[HSE06] ordered InP₀.₄As₀.₆ (Cm): minimum first-shell distance around In = 2.560 Å, longest In bond length in the first coordination shell = 2.647 Å
[r2SCAN] Cu₂In (C2/c): minimum first-shell distance around In = 2.674 Å, longest In bond length in the first coordination shell = 2.925 Å
[PBEsol] InSbTe₄ (C2/m): minimum first-shell distance around In = 2.991 Å, longest In bond length in the first coordination shell = 3.037 Å
[r2SCAN] Sc2InAlN4 (Pm): minimum first-shell distance around In = 2.160 Å, longest In bond length in the first coordination shell = 2.213 Å